First-principles data

Ga2Te2S3 (C2/m) was studied in r2SCAN+rVV10 (remark: doubtful: it includes the strain energy of another functional's geometry), where its energy of mixing from Ga2Te5 and Ga2S5 in the C2/m structure equals -2.183 meV/atom.
Within r2SCAN+rVV10, Ga2Te4S (C2/m) (remark: doubtful: it includes the strain energy of another functional's geometry) is found to have an energy of mixing from Ga2Te5 and Ga2S5 in the C2/m structure of 120.5 meV/atom.
Ga2TeS4 (C2/m) was studied in r2SCAN+D3(BJ) (remark: doubtful: the cell and its end members may not have kept one structure), where its energy of mixing from Ga2Te5 and Ga2S5 in the C2/m structure equals -142.8 meV/atom.